Within r²SCAN, tetragonal Ta3Mo2Ir (space group P4/mmm) is found to have a unscreened plasma energy of free electrons of 4.42 eV, a least unscreened plasma energy over polarisations of 3.94 eV, a lowest plasmon of 15.83 eV, a plasmonic quality −ε1/ε2 at 633 nm of 0.12, a sunlight absorbed by an opaque piece of 36 % and a daylight through a 10 nm film of 13 %.
tetragonal LaAu2Ge3 (space group I4/mmm) was studied in r²SCAN, where its unscreened plasma energy of free electrons equals 3.95 eV, its least unscreened plasma energy over polarisations equals 2.19 eV, its lowest plasmon equals 13.40 eV, its sunlight absorbed by an opaque piece equals 41 %, its daylight through a 10 nm film equals 19 % and its width of hyperbolic range equals 0.00 eV.
tetragonal MnPdAuZn (space group I-4m2) was studied in r²SCAN, where its unscreened plasma energy of free electrons equals 6.14 eV, its least unscreened plasma energy over polarisations equals 5.62 eV, its plasmonic quality −ε1/ε2 at 633 nm equals 0.46, its sunlight absorbed by an opaque piece equals 36 %, its daylight through a 10 nm film equals 33 % and its width of hyperbolic range equals 0.00 eV.
rhombohedral lithium ytterbium sulfide (LiYbS2) (space group R-3m) was studied in r²SCAN, where its unscreened plasma energy of free electrons equals 0.92 eV, its lowest plasmon equals 19.00 eV, its sunlight absorbed by an opaque piece equals 81 %, its daylight through a 10 nm film equals 86 % and its mean interband ε2 from 800 to 2500 nm equals 5.5.
Within r²SCAN, orthorhombic La2In (space group Cmcm) is found to have a unscreened plasma energy of free electrons of 3.34 eV, a least unscreened plasma energy over polarisations of 2.76 eV, a lowest plasmon of 10.94 eV, a plasmonic quality −ε1/ε2 at 633 nm of 0.32, a sunlight absorbed by an opaque piece of 35 % and a daylight through a 10 nm film of 21 %.
Within r²SCAN, orthorhombic Ba2InSi (space group Amm2) is found to have a unscreened plasma energy of free electrons of 1.79 eV, a least unscreened plasma energy over polarisations of 1.03 eV, a lowest plasmon of 10.00 eV, a sunlight absorbed by an opaque piece of 58 %, a daylight through a 10 nm film of 31 % and a width of hyperbolic range of 0.05 eV.
hexagonal CeAuCd (space group P-62m) was studied in r²SCAN, where its unscreened plasma energy of free electrons equals 3.42 eV, its least unscreened plasma energy over polarisations equals 3.08 eV, its plasmonic quality −ε1/ε2 at 633 nm equals 0.34, its sunlight absorbed by an opaque piece equals 41 %, its daylight through a 10 nm film equals 31 % and its mean interband ε2 from 800 to 2500 nm equals 33.
monoclinic Ba3Au4Sb2 (space group C2/m) was studied in r²SCAN+rVV10, where its unscreened plasma energy of free electrons equals 3.02 eV, its least unscreened plasma energy over polarisations equals 0.67 eV, its lowest plasmon equals 10.54 eV, its sunlight absorbed by an opaque piece equals 56 %, its daylight through a 10 nm film equals 28 % and its width of hyperbolic range equals 0.35 eV.
Within r²SCAN, tetragonal Mg5Pd4Au (space group P4/mmm) is found to have a unscreened plasma energy of free electrons of 6.67 eV, a least unscreened plasma energy over polarisations of 6.46 eV, a lowest plasmon of 14.02 eV, a plasmonic quality −ε1/ε2 at 633 nm of 1.6, a sunlight absorbed by an opaque piece of 21 % and a daylight through a 10 nm film of 40 %.
orthorhombic YSc3Rh2 (space group Pmc21) was studied in r²SCAN, where its unscreened plasma energy of free electrons equals 1.99 eV, its least unscreened plasma energy over polarisations equals 1.76 eV, its lowest plasmon equals 12.09 eV, its sunlight absorbed by an opaque piece equals 47 %, its daylight through a 10 nm film equals 29 % and its width of hyperbolic range equals 0.00 eV.
Within r²SCAN, tetragonal Sr2AgIn4Ga3 (space group P-4m2) is found to have a unscreened plasma energy of free electrons of 4.31 eV, a least unscreened plasma energy over polarisations of 2.47 eV, a lowest plasmon of 11.58 eV, a plasmonic quality −ε1/ε2 at 633 nm of 0.18, a sunlight absorbed by an opaque piece of 38 % and a daylight through a 10 nm film of 18 %.
orthorhombic Nb2B3 (space group Cmcm) was studied in r²SCAN, where its unscreened plasma energy of free electrons equals 5.66 eV, its least unscreened plasma energy over polarisations equals 4.81 eV, its lowest plasmon equals 23.54 eV, its plasmonic quality −ε1/ε2 at 633 nm equals 0.15, its sunlight absorbed by an opaque piece equals 36 % and its daylight through a 10 nm film equals 24 %.
monoclinic TaNb4Se2S2 (space group C2/m) was studied in r²SCAN, where its unscreened plasma energy of free electrons equals 3.25 eV, its least unscreened plasma energy over polarisations equals 2.76 eV, its lowest plasmon equals 22.01 eV, its sunlight absorbed by an opaque piece equals 44 %, its daylight through a 10 nm film equals 24 % and its width of hyperbolic range equals 0.00 eV.
La3Ir4P4 (space group Immm) was studied in r²SCAN, where its unscreened plasma energy of free electrons equals 2.25 eV, its least unscreened plasma energy over polarisations equals 1.78 eV, its lowest plasmon equals 15.96 eV, its sunlight absorbed by an opaque piece equals 54 %, its daylight through a 10 nm film equals 25 % and its width of hyperbolic range equals 0.00 eV.
Within r²SCAN, Sr2IrCu3Sn4 (space group P-4m2) is found to have a unscreened plasma energy of free electrons of 4.85 eV, a least unscreened plasma energy over polarisations of 2.13 eV, a lowest plasmon of 12.50 eV, a plasmonic quality −ε1/ε2 at 633 nm of 0.78, a sunlight absorbed by an opaque piece of 37 % and a daylight through a 10 nm film of 42 %.
Within r²SCAN+rVV10, monoclinic Tl2InSe3 (space group C2/c) is found to have a unscreened plasma energy of free electrons of 3.00 eV, a least unscreened plasma energy over polarisations of 1.41 eV, a lowest plasmon of 13.81 eV, a sunlight absorbed by an opaque piece of 60 %, a daylight through a 10 nm film of 41 % and a width of hyperbolic range of 0.43 eV.